At the r2SCAN meta-GGA level, Ti$_2$ZrMoO$_8$ [P422, #89] shows a net spin moment of 0.17 Bohr magnetons per atom.
At the DFT (PBEsol) level, SmSeF [P4/nmm] shows a net spin moment of 1.69 Bohr magnetons per atom.
According to r²SCAN+rVV10, Pb4MnSe2Te3 [I4mm] (-2.4% biaxial strain in the (001) plane) (remark: not the ground state) has a net spin moment of 0.50 Bohr magnetons per atom.
At the HSEsol level, URuAl5 [P4/mmm] (remark: not the ground state) shows a net spin moment of 0.30 Bohr magnetons per atom.
According to HSE06 hybrid DFT, CrBiBr$_6$ [C2, #5] has a net spin moment of 0.38 Bohr magnetons per atom.
At the r2SCAN meta-GGA level, ZrTiCo2 [P4/mmm] (P4/mmm order with 67% unlike pairs) shows a net spin moment of 0.48 Bohr magnetons per atom.
According to DFT-LDA, BaVBr6 [R-3] has a net spin moment of 0.13 Bohr magnetons per atom.
At the DFT (PBEsol) level, FeMo [P4/nmm] (remark: not the ground state) shows a net spin moment of 0.97 Bohr magnetons per atom.
According to r2SCAN meta-GGA, Ni$_5$Ge [C2/m, #12] (under biaxial strain of +2% in the (100) plane) has a net spin moment of 0.29 Bohr magnetons per atom.
According to BEEF-vdW, Cu$_2$Ni$_5$Mn [I4/mmm, #139] has a net spin moment of 0.70 Bohr magnetons per atom.
According to DFT (PBEsol), InCu$_3$AuCo [P3m1, #156] (fixed PdAuCu$_3$In cell) has a net spin moment of 0.24 Bohr magnetons per atom.
At the r2SCAN meta-GGA level, Mn$_3$Si$_2$Te$_6$ [P$\bar{3}$1c, #163] (under 4.5 GPa) (remark: not the ground state) shows a net spin moment of 1.04 Bohr magnetons per atom.
At the r2SCAN meta-GGA level, VTiO$_4$ [I$\bar{4}$m2, #119] (under biaxial strain of -1.5% in the (001) plane) shows a net spin moment of 0.17 Bohr magnetons per atom.
According to r²SCAN+rVV10, alpha-FeBiO$_3$ (shear strain of +3.6% between the [0001] and [11$\bar{2}$0] directions) has a net spin moment of 0.00 Bohr magnetons per atom. Measurements on FeBiO3 (perovskite) find a saturation moment per atom of 0.01 μB (in a saturating field, 5 K, weak ferromagnetism of canted antiferromagnet, epitaxial film, SQUID magnetometry).
At the vdW-DF2 level, Ni$_2$Co [C2/m, #12] (uniaxially strained by -3% along [010]) shows a net spin moment of 0.91 Bohr magnetons per atom.
At the r2SCAN meta-GGA level, Pt$_3$Fe$_2$Mo [P4/mmm, #123] (under biaxial strain of -0.8% in the (001) plane) shows a net spin moment of 1.22 Bohr magnetons per atom.
According to DFT-LDA, CoMo$_2$Ge [F$\bar{4}$3m, #216] (fixed Fe$_2$CoGe cell) has a net spin moment of 0.00 Bohr magnetons per atom.
At the r2SCAN meta-GGA level, Pd3Ni4 [Imm2] (spins ferromagnetic) shows a net spin moment of 0.60 Bohr magnetons per atom.
At the vdW-DF-C09 level, Li2CrBr4 [C2/m] (-0.8% biaxial strain in the (010) plane) shows a net spin moment of 0.00 Bohr magnetons per atom.
At the DFT (PBEsol) level, CoPbC$_2$O$_6$ [R$\bar{3}$m, #166] shows a net spin moment of 0.30 Bohr magnetons per atom.
According to DFT (PBEsol), YMnC [P42/mmc] (remark: not the ground state) has a net spin moment of 0.70 Bohr magnetons per atom.
According to DFT (PBEsol), GaNi$_2$BiO$_6$ [R3, #146] (remark: doubtful: a reported test of magnetic order or of stability may not show what is said of it) has a net spin moment of 0.20 Bohr magnetons per atom.
According to DFT-LDA, MnFe$_5$GeGa [Amm2, #38] (uniaxially strained by +1.5% along [010]) has a net spin moment of 1.29 Bohr magnetons per atom.
At the HSE06 hybrid DFT level, Ca2Co3P [R-3m] shows a net spin moment of 0.42 Bohr magnetons per atom.